First-principles data

We ran DFT (r2SCAN) on PdAu5Zn6 (space group Immm, orthorhombic) and found that its Pd 4d PDOS per atom integrated over occupied states is 9.6, its mean energy of the filled palladium 4d states measured from the Fermi level is -3.13 eV, its Au 5d PDOS per atom integrated over occupied states is 9.8, its mean energy of the filled gold 5d states measured from the Fermi level is -5.14 eV, its Zn 3d PDOS per atom integrated over occupied states is 10 and its mean energy of the filled zinc 3d states measured from the Fermi level is -7.82 eV.
We ran r²SCAN+rVV10 on C6H8GdNO9S (space group P-1, triclinic) and found that its S 3p PDOS per atom integrated over occupied states is 1.2 and its centre of gravity of the occupied S 3p states with respect to the top of the valence band is -6.34 eV.
When Rb2KCdCl5 (space group Immm, orthorhombic) is calculated with r²SCAN+rVV10, the Cl 3p PDOS per atom integrated over occupied states is 5.8 and the centre of gravity of the occupied Cl 3p states with respect to the top of the valence band is -1.16 eV.
We ran DFT (r2SCAN) on BaMg2Zn (space group Cmcm, orthorhombic) and found that its Ba 5p PDOS per atom integrated over occupied states is 6.0, its mean energy of the filled barium 5p states measured from the Fermi level is -14.15 eV, its Zn 3d PDOS per atom integrated over occupied states is 10 and its mean energy of the filled zinc 3d states measured from the Fermi level is -7.35 eV.
We ran DFT (r2SCAN) on VPt9In2 (space group P4/mmm, tetragonal) and found that its V 3d PDOS per atom integrated over occupied states is 3.7, its mean energy of the filled vanadium 3d states measured from the Fermi level is -2.33 eV, its Pt 5d PDOS per atom integrated over occupied states is 9.0, its mean energy of the filled platinum 5d states measured from the Fermi level is -3.41 eV, its In 5s PDOS per atom integrated over occupied states is 1.2 and its mean energy of the filled indium 5s states measured from the Fermi level is -6.43 eV.
We ran r²SCAN+rVV10 on NH4InI3 (space group Pmm2, orthorhombic) and found that its N 2p PDOS per atom integrated over occupied states is 4.2, its mean energy of the filled nitrogen 2p states measured from the Fermi level is -10.86 eV, its H 1s PDOS per atom integrated over occupied states is 0.4, its mean energy of the filled hydrogen 1s states measured from the Fermi level is -10.86 eV, its In 5s PDOS per atom integrated over occupied states is 1.4 and its mean energy of the filled indium 5s states measured from the Fermi level is -4.92 eV.
When Sr2HfNbO6 (space group C2/m, monoclinic) is calculated with DFT (r2SCAN), the Hf 5d PDOS per atom integrated over occupied states is 1.9, the mean energy of the filled hafnium 5d states measured from the Fermi level is -6.64 eV, the Nb 4d PDOS per atom integrated over occupied states is 2.8, the mean energy of the filled niobium 4d states measured from the Fermi level is -5.94 eV, the O 2p PDOS per atom integrated over occupied states is 5.0 and the mean energy of the filled oxygen 2p states measured from the Fermi level is -5.96 eV.
We ran r²SCAN+U on Ce3CmZr4O14 (space group R-3m) and found that its Ce 5d PDOS per atom integrated over occupied states is 1.1, its centre of gravity of the occupied Ce 5d states with respect to the top of the valence band is -5.00 eV, its Ce 4f PDOS per atom integrated over occupied states is 1.2, its centre of gravity of the occupied Ce 4f states with respect to the top of the valence band is -0.40 eV, its per-atom curium 6d orbital population (occupied states) is 1.1 and its centroid of the occupied Cm 6d PDOS (VBM set to zero) is -4.99 eV.
When La4RuIn12 (space group Im-3m) is calculated with DFT (r2SCAN), the In 5s PDOS per atom integrated over occupied states is 1.1, the mean energy of the filled indium 5s states measured from the Fermi level is -5.25 eV, the In 5p PDOS per atom integrated over occupied states is 1.8 and the mean energy of the filled indium 5p states measured from the Fermi level is -2.49 eV.
When IrSeCl (space group P3m1, trigonal) is calculated with r²SCAN+rVV10, the Ir 5d PDOS per atom integrated over occupied states is 7.7, the centre of gravity of the occupied Ir 5d states with respect to the top of the valence band is -2.35 eV, the Se 4p PDOS per atom integrated over occupied states is 4.1, the centre of gravity of the occupied Se 4p states with respect to the top of the valence band is -3.87 eV, the Cl 3p PDOS per atom integrated over occupied states is 5.4 and the centre of gravity of the occupied Cl 3p states with respect to the top of the valence band is -4.53 eV.
We ran r²SCAN+rVV10 on KAlGeSe3 (space group P2_1/m, monoclinic) and found that its K 3p PDOS per atom integrated over occupied states is 6.0, its centre of gravity of the occupied K 3p states with respect to the top of the valence band is -14.61 eV, its Al 3p PDOS per atom integrated over occupied states is 1.7, its Ge 4s PDOS per atom integrated over occupied states is 1.6, its centre of gravity of the occupied Ge 4s states with respect to the top of the valence band is -7.78 eV and its Ge 4p PDOS per atom integrated over occupied states is 2.3.
We ran r²SCAN+rVV10 on InSn3Se6 (space group P2_1/m, monoclinic) and found that its Se 4p PDOS per atom integrated over occupied states is 4.5 and its mean energy of the filled selenium 4p states measured from the Fermi level is -3.16 eV.